| Crystal | Symmetry | Theory | Result |
|---|---|---|---|
| MgGaTe3 | P21/m | r2SCAN+rVV10 | mean Bader charge on magnesium atoms 1.61 e; mean Bader charge on gallium atoms 0.68 e; mean Bader charge on tellurium atoms -0.76 e |
| monoclinic Mg2NbPd8 | C2/m, monoclinic | DFT (r2SCAN) | Vzz at the Mg nucleus -0.42 ×10²¹ V/m²; electric field gradient asymmetry η at the magnesium nucleus 0.46; unsigned quadrupole coupling constant (QCC) of Mg 2.02 MHz; Mg NQR frequency ν_NQR (highest line) 0.583 MHz; Vzz at the Nb nucleus 1.25 ×10²¹ V/m²; electric field gradient asymmetry η at the niobium nucleus 0.51 |